DFT results

- freestanding (111)-oriented HfO2 thin film 6 cation layers thick, cut from the ferroelectric orthorhombic Pca2_1 phase, polar axis c, 1 OH⁻ on the positive face and 1 H⁺ on the negative face, with 2 Y for Hf and 1 O vacancy per 45 Å² cell, dopants in the middle layers: r2SCAN+rVV10 (remark: not checked against measurements; sensitive to the arrangement of H; its sign can depend on which middle layer the dopants took) change in vacuum-level offset upon doping (positive-polarization face minus negative-polarization face) 0.02 eV
- a free-standing (101) film of 6 cation layers cut from tetragonal (P42/nmc) HfO2, indexed on a 3.6 × 3.6 × 5.2 Å cell, with 2 H2O taken up on each face, doped with 1 Si for Hf per 45 Å² cell, dopants in the middle layers: PBEsol on r2SCAN+rVV10 geometries (remark: not checked against measurements; sensitive to the arrangement of H; its sign can depend on which middle layer the dopants took) change with doping in E_vac(high) − E_vac(low), with high and low denoting the faces as ranked before doping -0.15 eV